Computed values

When a Ga dangling bond with three N back-bonds plus an added O atom near the interface between SiO$_2$ and the polar faces of Al$_{0.25}$Ga$_{0.75}$N (0.6 Å inside Al$_{0.25}$Ga$_{0.75}$N from interface 1, where its (0001) metal face meets SiO$_2$) is calculated with HISS (remark: one site in one model; a metastable level in HSE06; a lower structure may be missing; the passivant also bonds to other atoms; the same calculation in HSE06 missed its lab check), the E(0/-1) − E$_V$, with E$_V$ of Al$_{0.25}$Ga$_{0.75}$N is 1.42 eV.
When vacancy-assisted zinc migration in niobium carbide (NbC) [#225] (replacing carbon, with a carbon-site vacancy as its partner) is calculated with r2SCAN meta-GGA, the Bader charge of Zn in the lowest-energy configuration is -0.73 e, the local magnetic moment on Zn in the most stable configuration is 0 μ_B, the ground-state relaxation volume is 9.5 Å^3, the shortest Zn-Nb distance in the lowest-energy state is 2.44 Å and the shortest Zn-C distance in the lowest-energy state is 3.17 Å.
We ran r2SCAN ΔSCF on r2SCAN+rVV10 geometries on a surface Ta atom (bonded to H and 10 Ta; level with the adsorbate-free surface's top heavy atom; one of 4 alike) beside reacted B2H6 (split into 2 × BH2 (on Ta) and 2 × H (on Ta)) on bare Ta(110) (coverage 0.81 per nm²) (remark: its lab check passed, but had no case like this; other products may be lower) and found that its Ta 4f7/2 BE (vs. E$_F$, one-point calibration to experiment) is 22.02 eV, its XPS chemical shift of Ta 4f7/2 from the substrate component is 0.45 eV, its initial-state contribution to the Ta 4f7/2 core-level shift relative to the substrate peak is 0.56 eV and its relaxation contribution to the Ta 4f7/2 chemical shift with respect to the substrate peak is -0.11 eV.
We ran RPBE on r2SCAN geometries on V on Pt's site in PtAl2 [Fm-3m] (remark: not checked against measurements) and found that its defect formation energy of dissolved V, chemical potentials fixed by bulk V and bulk Pt is 4.32 eV.
We ran PBEsol on HSE06 geometries on hydrogen at an interstitial site next to scandium replacing zirconium in m-zirconia (charge -1, spin 1/2, about C1 symmetry, nucleus: Zr with 7 O at 2.04 to 2.29 Å, 3.39 Å from the atom with the most spin) (remark: hardly checked against measurements for such a metal; this charge is never the stable one; the orbital term is left out, and may be large; the isotropic part lacks core polarization) and found that its ⁹¹Zr dipolar hyperfine term T (A∥ = a$_{iso}$ + 2T) is -2.12 MHz.
When gallium replacing phosphorus in indium phosphide (InP) (charge -1, spin 1/2, about C1 symmetry, nucleus: Ga with 4 In at 2.52 to 2.68 Å, part of the defect and with the most spin) is calculated with HSE06 hybrid DFT (remark: the isotropic part lacks core polarization), the Fermi contact term for ⁶⁹Ga is -63.1 MHz and the axial hyperfine coupling constant b of ⁶⁹Ga (with A∥ = a + 2b) is 84.7 MHz.
We ran harmonic transition-state theory on r2SCAN+rVV10//rev-vdW-DF2 on adsorbed AlCl3I → adsorbed AlCl2I + adsorbed Cl on η2-CuAl(001) with Al/Cu termination, lattice axes labelled so that b < c < a (remark: the same calculation in rev-vdW-DF2 missed its lab check on barriers) and found that its 200 °C forward rate constant, log10(k/s⁻¹) is 12.3, its 300 °C forward rate constant, log10(k/s⁻¹) is 12.3, its 400 °C forward rate constant, log10(k/s⁻¹) is 12.3 and its 300 °C reverse rate constant per site at unit coverages, log10(k/s⁻¹) is 10.2.
We ran rev-vdW-DF2//r2SCAN+rVV10 on the etch step CH3F(g) → CH3 (on 3 W) + F (on 1 W) (CH3F breaking its C-F bond) on bare W(110) (1.13 nm² cell) (remark: not checked against measurements; its electronic state is in doubt) and found that its E$_{ads}$ before reaction (negative = bound) is -0.33 eV.
We ran harmonic transition-state theory on rev-vdW-DF2 on CH$_3$CH(CH$_3$)OH* → CH$_3$CH(CH$_2$)OH* + H* on Ru(0001) already carrying 2.0 × 10¹⁴ CH$_2$CHCHCH$_2$/cm² (A = 1.02 nm²) (remark: this method missed its lab check on clean surfaces' barriers; may be too fast, as any rise to the separated fragments isn't counted) and found that its 200 °C forward rate constant, log10(k/s⁻¹) is 5.2, its 300 °C forward rate constant, log10(k/s⁻¹) is 6.5 and its 400 °C forward rate constant, log10(k/s⁻¹) is 7.4.
We ran r2SCAN-D4//ωB97X-D3(BJ) on the pre-reaction complex of the gas-phase protolysis In(CH$_3$O)$_2$Cl + CH$_3$OH → In(CH$_3$O)$_3$ + HCl (multiplicity = 1) (remark: not checked against measurements) and found that its 298 K enthalpy referenced to the isolated reactants is -82.6 kJ/mol.
When Ti on Ga's site next to a vacancy of O in β-Ga2O3 [C2/m] (on the Ga site with 6 O neighbours at a mean 2.00 Å and the O site with 3 Ga neighbours at a mean 1.87 Å, net spin 0 μB at charge +1 and 1 μB at charge 0) is calculated with HSE06 hybrid DFT (remark: the pair isn't bound at some charges), the mass-weighted displacement ΔQ between charge states +1 and 0 is 2.16 amu^½ Å and the largest atom displacement on changing charge state, +1/0 is 0.16 Å.
When a surface O atom (bonded to 2 Si; 4.0 Å below the adsorbate-free surface's top heavy atom) beside reacted Hf(OiPr)4 (split into C9H21HfO3 (on O) and C3H7O (on Si)) on amorphous SiO$_2$ with 4.1 Si-CH$_3$ groups/nm² (at a coverage of 0.34/nm²) is calculated with r2SCAN ΔSCF on r2SCAN+rVV10 geometries (remark: its lab check passed, but had no case like this; one small patch, and a learned potential made the glass; other products may be lower), the O 1s BE (vs. E$_{vac}$ of the adsorbate-free surface, one-point calibration to experiment) is 537.45 eV, the XPS chemical shift of O 1s from the substrate component is 0.11 eV, the initial-state contribution to the O 1s core-level shift relative to the substrate peak is 0.13 eV and the relaxation contribution to the O 1s chemical shift with respect to the substrate peak is -0.02 eV.